Computed values

Q: What does sX-LDA give for Mg2InSbO6 (space group R3, No. 146) (+2% uniaxial strain along [0001])?
A: The calculated energy band gap is 3.75 eV.